First-principles data

rhombohedral NaRhCl<sub>6</sub> in R-3
functional: PBEsol
average volume per atom: 22.5 Å^3/atom

tetragonal CsBaAs in P4/nmm
functional: HLE16
computed E<sub>g</sub>^dir: 2.040 eV